N on the O site (next to 2 Sn) in Ba2O6SnZr (space group P4/mmm) (8.33% N substitution) was studied in hybrid DFT (HSE06), where its total spin magnetic moment of the cell equals 1 μB and its largest local magnetic moment (spin contribution) equals 0.581 μB.
Within MACE-MPA-0 (machine-learned potential), S on the Br site in Bi2BrO4Y (space group P4/mmm) (site fraction 1/4) is found to have a substitution energy of 2.19 eV.
Within DFT (r2SCAN), a (100)-oriented surface of GeSi (space group Ama2) (7.8 Å film with H-terminated surfaces) is found to have a centre-to-centre vertical distance between the film's highest and lowest atoms other than hydrogen of 5.942 Å and a smallest separation between two non-hydrogen atoms of 2.346 Å.
A neutral vacant Zr site (site 1 of 2) in Hf2N5Zr3 (space group C2/m) (30-atom simulation cell, with respect to the elemental phases) was studied in revTPSS (remark: doubtful: it includes the strain energy of another functional's geometry), where its formation enthalpy equals 2.85 eV.
A (11-20)-oriented surface of CSc2Se (space group R3m) (7.6 Å slab) was studied in DFT (r2SCAN), where its γ_surf equals 0.76 J/m².
Within r²SCAN+rVV10, a nanosheet of TaTe2 (space group R-3m) (3-layer stack) is found to have a WF of 4.54 eV.
Within WC, a (100)-oriented surface of AsBaCu2P (space group I4mm) (6.1 Å slab) (remark: doubtful: it includes the strain energy of another functional's geometry) is found to have a γ_surf of 0.90 J/m².
GaInPSb (space group R3m) was studied in PET-MAD-S 1.6 (machine-learned potential), where its formation energy from the elements equals -0.18 eV per atom.
C2NbTa (space group P-6m2) was studied in PET-MAD-S 1.6 (machine-learned potential), where its formation energy from the elements equals -0.33 eV per atom.
Within DFT (PBE), SnSi2Ge3N8 (space group Pm) (remark: doubtful: it includes the strain energy of another functional's geometry) is found to have a mixing energy relative to Sn3Ge3N8 and Si3Ge3N8 in the P-6 structure of 58.67 meV atom⁻¹.
As2CoLi2Mn (space group P-4m2) was studied in PET-OMat-S (machine-learned potential), where its mean atomic volume equals 14.8 Å3/atom.
Within DFT (PBEsol), a nanosheet of FePTe3 (space group C2/m) (thickness 1 layer) (remark: doubtful) is found to have a WF of 4.73 eV.
Within DFT (PBEsol), C4Nb3Ta (space group R-3m) is found to have a lattice parameter along the a axis of 3.144 Å, a cell length c of 30.84 Å, a volumetric mass density of 9.583 g/cc, a ⟨dNN⟩ of 2.220 Å and a minimum nearest-neighbour distance of 2.214 Å.
A nanosheet of CIY (space group C2/m) (2-layer stack) was studied in DFT-LDA, where its WF equals 4.66 eV.
Within DFT-LDA, a nanosheet of Ge2S5Sc2 (space group P-3m1) (2-layer stack) is found to have a calculated Eg of 0.92 eV.
Within SevenNet-0 (machine-learned potential), Al4O8Si (space group C2/m) is found to have a lowest zone-centre optic mode frequency (negative when imaginary) of 165.5 cm^-1.
A neutral O vacancy (next to 3 Sn) in Sn3SiO8 (space group Cmmm) (24-atom cell) was studied in HSE06@PBE, where its calculated maximum gap around the Fermi energy equals 2.065 eV and its calculated energy gap between occupied and unoccupied states equals 2.065 eV.
A (11-20)-oriented surface of CuPt-ordered AlAs2Ga (4.1 Å slab) was studied in DFT (PBE), where its γ_surf equals 0.51 J/m².
Within DFT (PBEsol), AlGaInO6Sc (space group R3) is found to have a static relative permittivity of 15.1.
Within HSEsol, a nanosheet of ClI5Pb3 (remark: doubtful: it includes the strain energy of another functional's geometry) is found to have an alloy formation energy referenced to the corresponding PbI2 and PbCl2 sheets of 2.347 meV atom⁻¹.
AlAsIn2P2 (space group Cm) was studied in PET-MAD-S 1.6+D3(BJ) (machine-learned potential), where its bulk modulus B equals 68 GPa.
The (111) surface of antifluorite Be2B (space group Fm-3m) (15.8 Å film) was studied in DFT (PBEsol), where its γ_surf equals 2.07 J/m².
A (11-20)-oriented surface of N2NbTi (space group P3m1) (8.0 Å slab) was studied in SevenNet-l3i5 (machine-learned potential), where its γ_surf equals 1.19 J/m².
A nanosheet of F4V (space group P21/c) (2-layer stack) was studied in r²SCAN+D3(BJ), where its EA equals 7.13 eV.